Within r2SCAN with semicore states, a Zn atom (bonded to 3 O at 1.89 to 1.92 Å) in amorphous Ga-Zn oxide (Ga:Zn = 1:5) (defect-free, quenched sample 3) (remark: such values missed their lab check; a learned potential made the glass) is found to have a ⁶⁷Zn quadrupolar coupling constant C_Q of 53.9 MHz.
A Zn atom (bonded to 4 O; 3.82 Å from the defect) at interstitial H (charge -1; as a hydroxyl; nearest metals Zn at 2.2 Å, Zn at 2.3 Å, Zn at 2.4 Å, Zn at 2.4 Å and Zn at 2.5 Å) in amorphous In-Zn-O with In:Zn = 1:5 was studied in r²SCAN (remark: such values missed their lab check; a learned potential made the glass; metals trap two of the electrons, and in HSE06 such forms are almost never as stable as charge +1; includes a lasting rearrangement of the glass), where its ⁶⁷Zn quadrupolar coupling constant C_Q equals 23.0 MHz and its quadrupolar asymmetry parameter η_Q equals 0.22.
Within r²SCAN, a Zn atom (bonded to 4 O; 3.12 Å from the defect) at interstitial H (charge -1; as H on metal; nearest metals Ga at 1.6 Å, Zn at 1.9 Å, Zn at 3.1 Å, In at 3.2 Å and In at 3.3 Å) in amorphous indium gallium zinc oxide with an atomic ratio of In:Ga:Zn = 2:1:3 (remark: such values missed their lab check; a learned potential made the glass; usually not the lowest form at this charge; includes a lasting rearrangement of the glass) is found to have a ⁶⁷Zn quadrupolar coupling constant C_Q of 20.0 MHz and a quadrupolar asymmetry parameter η_Q of 0.52.
Within r²SCAN, a Zn atom (bonded to 4 O; 3.99 Å from the defect) (the lower in coupling of 2 such) at an O vacancy with one H 3.9 Å away (charge -1; as H on metal; the missing O was bonded to 1 In and 3 Zn; the metals nearest to the vacant site are Zn at 1.5 Å, Zn at 1.7 Å, Zn at 1.8 Å, Zn at 2.6 Å and Zn at 2.9 Å) in amorphous In-Zn-O with In:Zn = 1:3 (remark: such values missed their lab check; a learned potential made the glass; metals trap two of the electrons, and in HSE06 such forms are almost never as stable as charge +1) is found to have a ⁶⁷Zn quadrupolar coupling constant C_Q of -20.6 MHz and a quadrupolar asymmetry parameter η_Q of 0.87.
Within r²SCAN, a Zn atom (bonded to 4 O; 2.92 Å from the defect) at an O vacancy with one H 4.0 Å away (charge -1; as H on metal; the missing O was bonded to 2 Ga and 2 Zn; the metals nearest to the vacant site are Ga at 1.3 Å, Zn at 1.8 Å, Zn at 2.1 Å, Zn at 3.2 Å and Zn at 3.4 Å) in amorphous Ga-Zn-O with Ga:Zn = 1:1 (remark: such values missed their lab check; a learned potential made the glass; metals trap two of the electrons) is found to have a ⁶⁷Zn quadrupolar coupling constant C_Q of -29.3 MHz and a quadrupolar asymmetry parameter η_Q of 0.55.
A Zn atom (with a share of the trapped electrons; neighbours O at 1.99, 2.00 and 2.44 Å; nearest metal Zn at 2.41 Å; 1.46 Å from the defect) at an O vacancy with one H 2.9 Å away (charge -1; as H on metal; the missing O was bonded to 1 In and 3 Zn; the metals nearest to the vacant site are Zn at 1.5 Å, Zn at 1.6 Å, Zn at 1.9 Å, In at 2.7 Å and In at 2.9 Å) in amorphous In-Zn oxide (In:Zn = 1:2) was studied in HSE06 on r2SCAN geometries (remark: such values missed their lab check; a learned potential made the glass; metals trap two of the electrons, and in HSE06 such forms are almost never as stable as charge +1), where its ⁶⁷Zn quadrupolar coupling constant C_Q equals 31.8 MHz and its quadrupolar asymmetry parameter η_Q equals 0.72.
A Zn atom (bonded to 4 O; 3.33 Å from the defect) at an O vacancy (charge +2; the missing O was bonded to 2 In and 2 Zn; nearest metals Zn at 2.2 Å, Zn at 2.2 Å, Ga at 2.7 Å, In at 2.8 Å and In at 2.9 Å) in amorphous In-Ga-Zn oxide (In:Ga:Zn = 1:1:4) was studied in LAK on r2SCAN geometries (remark: such values missed their lab check; a learned potential made the glass), where its ⁶⁷Zn quadrupolar coupling constant C_Q equals 25.6 MHz.
Within HSE06 on r2SCAN geometries, a Zn atom (bonded to 4 O; to 5 O without the defect; 3.81 Å from the defect) at an O vacancy holding two H (charge 0; as two H on metals; the missing O was bonded to 4 Zn; nearest metals Zn at 1.6 Å, Zn at 1.8 Å, Zn at 2.3 Å, Zn at 2.6 Å and Zn at 3.4 Å) in amorphous Ga-Zn-O with Ga:Zn = 1:2 (remark: such values missed their lab check; a learned potential made the glass) is found to have a ⁶⁷Zn quadrupolar coupling constant C_Q of 9.7 MHz.